DFT results

| crystal | space group | system | theory | remark | result | measured |
|---|---|---|---|---|---|---|
| Sc₄ZrO | P1̄, triclinic | neutral scandium vacancy (14-fold site), 36-site supercell, all Δμ = 0 relative to the elemental phases | r²SCAN+SOC | doubtful: it includes the strain energy of another functional's geometry | formation energy 2.19 eV | - |
| La2AuGe | Fm-3m | - | PBEsol | - | lowest optical phonon at the zone centre (negative if imaginary) 45.10 cm⁻¹ | - |
| La3NbO7 | Pnma | Y substituting for La (6-fold site), 1 in 12 | HSE06 | - | theoretical widest gap near the Fermi level 4.562 eV; theoretical gap between filled and empty levels 4.562 eV | undoped La3NbO7 (phase not stated): band gap = 3.9 eV (powder) |
| B-Ta2O5 | C2/c | Ge substituting for Ta, 1 in 8 | r²SCAN+rVV10 | - | net spin moment of the cell 1 μB; largest spin moment on one atom 0.704 μB | - |
| Mg₃N₂ | R3̄c, rhombohedral | (112̄0) slab, 10.8 Å thin film | r²SCAN+D3(BJ) | - | surface energy 1.98 J/m² | - |
| KNaTeBr₆ | P312, trigonal | (112̄0) slab, 11.0 Å thin film | r2SCAN | - | electron affinity 5.19 eV | - |
| Y2CrMnO6 | P21/c | - | PET-OMat-S (machine-learned potential) | not the ground state | volume 11.5 Å³ per atom | - |
| LiBeAs | P63mc | neutral Be-on-Li antisite, 72-atom cell | PBEsol | doubtful: the moment doesn't fit the electron count, so bands are partly filled on this k-mesh | net spin moment of the cell 0.750 μB; largest spin moment on one atom 0.156 μB | - |